Calculated properties

PBEsol gives polar Pca2₁ HfO$_2$ with cation-site V and anion-site N fractions of 6.25% and 3.12% respectively (stress-free, one Hf$_{30}$V$_2$O$_{62}$N$_2$ SQS, monodomain, 1 = long axis, 3 = polarization direction with fluorite as the nonpolar reference) (remark: not checked against measurements) an elastic constant C11 of 301 GPa, an elastic constant C22 of 364 GPa, an elastic constant C33 of 367 GPa, an elastic constant C23 of 112 GPa, an elastic constant C13 of 82 GPa and an elastic constant C12 of 107 GPa.
PBEsol gives (B, Y)-codoped w-AlN with B on 4.17% and Y on 4.17% of cation sites (fully relaxed, single Al$_{44}$B$_2$Y$_2$N$_{48}$ SQS, single domain) (remark: not checked against measurements) an elastic constant C11 of 356 GPa, an elastic constant C12 of 137 GPa, an elastic constant C13 of 114 GPa, an elastic constant C33 of 338 GPa and an elastic constant C44 of 104 GPa.
r2SCAN predicts that gadolinium-doped Hf$_{0.5}$Zr$_{0.5}$O$_2$ in the polar Pca2_1 phase, Gd on 6.25% of cation sites with compensating V_O on 1.56% of O sites ((001) thin film under -1% epitaxial strain, equal biaxial, one Hf$_{15}$Zr$_{15}$Gd$_2$O$_{63}$ SQS supercell, single-domain, Cartesian 1 along the longest lattice vector of the polar cell, 3 along +P with fluorite as the zero of polarization) (remark: not checked against measurements) has an elastic constant C11 of 391 GPa, an elastic constant C22 of 386 GPa, an elastic constant C33 of 394 GPa, an elastic constant C23 of 134 GPa, an elastic constant C13 of 122 GPa and an elastic constant C12 of 164 GPa.
r²SCAN+rVV10 gives wurtzite-type GaN with boron substituted on 16.7% of the cation sites ((0001) film, equibiaxial strain +2%, one SQS realization (Ga$_{40}$B$_8$N$_{48}$), single polarization domain) (remark: not checked against measurements) an elastic constant C11 of 347 GPa, an elastic constant C12 of 108 GPa, an elastic constant C13 of 97 GPa, an elastic constant C33 of 408 GPa and an elastic constant C44 of 111 GPa.
LDA predicts that gadolinium-doped ZrO$_2$ in the polar Pca2_1 phase, Gd on 12.5% of cation sites with compensating V_O on 3.12% of O sites ((111) thin film under 0% epitaxial strain, equal biaxial, one Zr$_{28}$Gd$_4$O$_{62}$ SQS supercell, single-domain, Cartesian 1 along the longest lattice vector of the polar cell, 3 along +P with fluorite as the zero of polarization) (remark: not checked against measurements; a more distorted form of the stress-free polar phase is lower) has an elastic constant C11 of 299 GPa, an elastic constant C22 of 374 GPa, an elastic constant C33 of 387 GPa, an elastic constant C23 of 144 GPa, an elastic constant C13 of 128 GPa and an elastic constant C12 of 148 GPa.
r2SCAN predicts that (Ca, Si)-codoped w-AlN with Ca on 8.33% and Si on 8.33% of cation sites ((0001) film, equibiaxial strain 0%, one SQS realization (Al$_{40}$Ca$_4$Si$_4$N$_{48}$), single polarization domain) (remark: not checked against measurements) has an elastic constant C11 of 354 GPa, an elastic constant C12 of 129 GPa, an elastic constant C13 of 109 GPa, an elastic constant C33 of 332 GPa and an elastic constant C44 of 105 GPa.
r2SCAN gives polar orthorhombic (Pca21) Hf0.5Zr0.5O2 with Be on 3.12% of the cation sites and compensating vacancies on 1.56% of the O sites (stress-free, one quasi-random Zr16Hf15BeO63 cell, single domain, axis 1 the long one and 3 along the polarization as counted from fluorite) (remark: not checked against measurements) an elastic constant C11 of 346 GPa, an elastic constant C22 of 384 GPa, an elastic constant C33 of 377 GPa, an elastic constant C23 of 123 GPa, an elastic constant C13 of 100 GPa and an elastic constant C12 of 133 GPa.
PBEsol gives (Mg, Si)-codoped w-AlN with Mg on 16.7% and Si on 16.7% of cation sites ((0001) film, equibiaxial strain -2%, one SQS realization (Al$_{32}$Mg$_8$Si$_8$N$_{48}$), single polarization domain) (remark: not checked against measurements) an elastic constant C11 of 381 GPa, an elastic constant C12 of 156 GPa, an elastic constant C13 of 107 GPa, an elastic constant C33 of 373 GPa and an elastic constant C44 of 94 GPa.
r2SCAN predicts that cobalt-doped Hf$_{0.5}$Zr$_{0.5}$O$_2$ in the polar Pca2_1 phase, Co on 9.38% of cation sites with compensating V_O on 4.69% of O sites (stress-free, one Zr$_{15}$Hf$_{14}$Co$_3$O$_{61}$ SQS, monodomain, 1 = long axis, 3 = polarization direction with fluorite as the nonpolar reference) (remark: not checked against measurements) has an elastic constant C11 of 314 GPa, an elastic constant C22 of 365 GPa, an elastic constant C33 of 365 GPa, an elastic constant C23 of 125 GPa, an elastic constant C13 of 106 GPa and an elastic constant C12 of 131 GPa.
r²SCAN+rVV10 gives the polar Pca2₁ phase of ZrO$_2$ with 12.5 cat.% Y and compensating vacancies on 3.12% of O sites, the Y filling adjacent cation planes perpendicular to b in turn (fully relaxed Zr$_{28}$Y$_4$O$_{62}$ supercell, single-domain, x_1 along the long axis and x_3 along P, with P referenced to fluorite) (remark: not checked against measurements; the polar phase is strongly distorted) an elastic constant C11 of 335 GPa, an elastic constant C22 of 392 GPa, an elastic constant C33 of 388 GPa, an elastic constant C23 of 132 GPa, an elastic constant C13 of 105 GPa and an elastic constant C12 of 125 GPa.
r²SCAN+rVV10 predicts that wurtzite-type Ga$_{0.75}$Sc$_{0.25}$N with indium substituted on 2.08% of the cation sites (fully relaxed, single Ga$_{35}$Sc$_{12}$InN$_{48}$ SQS, single domain) (remark: not checked against measurements) has an elastic constant C11 of 298 GPa, an elastic constant C12 of 141 GPa, an elastic constant C13 of 120 GPa, an elastic constant C33 of 268 GPa and an elastic constant C44 of 80 GPa.
r²SCAN+rVV10 gives Pca2₁ HfO$_2$ with Y on 6.25% and Ta on 6.25% of the cation sites ((001) thin film under -2% epitaxial strain, equal biaxial, one Hf$_{28}$Y$_2$Ta$_2$O$_{64}$ SQS supercell, single-domain, Cartesian 1 along the longest lattice vector of the polar cell, 3 along +P with fluorite as the zero of polarization) (remark: not checked against measurements) an elastic constant C11 of 471 GPa, an elastic constant C22 of 422 GPa, an elastic constant C33 of 429 GPa, an elastic constant C23 of 155 GPa, an elastic constant C13 of 147 GPa and an elastic constant C12 of 205 GPa.
LDA predicts that gadolinium-doped HfO$_2$ in the polar Pca2_1 phase, Gd on 12.5% of cation sites with compensating V_O on 3.12% of O sites ((001) thin film under +2% epitaxial strain, equal biaxial, one Hf$_{28}$Gd$_4$O$_{62}$ SQS supercell, single-domain, Cartesian 1 along the longest lattice vector of the polar cell, 3 along +P with fluorite as the zero of polarization) (remark: not checked against measurements) has an elastic constant C11 of 300 GPa, an elastic constant C22 of 356 GPa, an elastic constant C33 of 347 GPa, an elastic constant C23 of 119 GPa, an elastic constant C13 of 107 GPa and an elastic constant C12 of 108 GPa.
LDA gives (Mg, Ta)-codoped w-AlN with Mg on 25% and Ta on 12.5% of cation sites ((0001) film, equibiaxial strain -2%, one SQS realization (Al$_{30}$Mg$_{12}$Ta$_6$N$_{48}$), single polarization domain) (remark: not checked against measurements) an elastic constant C11 of 320 GPa, an elastic constant C12 of 152 GPa, an elastic constant C13 of 119 GPa, an elastic constant C33 of 273 GPa and an elastic constant C44 of 78 GPa.
LDA predicts that wurtzite-type ZnO with strontium substituted on 33.3% of the cation sites (fully relaxed, single Zn$_{32}$Sr$_{16}$O$_{48}$ SQS, single domain) (remark: not checked against measurements; linear only in small strains) has an elastic constant C11 of 110 GPa, an elastic constant C12 of 76 GPa, an elastic constant C13 of 79 GPa, an elastic constant C33 of 120 GPa and an elastic constant C44 of 19 GPa.
LDA predicts that wurtzite Al0.67Sc0.33N with Ga on 16.7% of the cation sites ((0001) film at -3% biaxial strain, one quasi-random Al24Sc16Ga8N48 cell, single domain) (remark: not checked against measurements) has an elastic constant C11 of 326 GPa, an elastic constant C12 of 174 GPa, an elastic constant C13 of 145 GPa, an elastic constant C33 of 289 GPa and an elastic constant C44 of 71 GPa.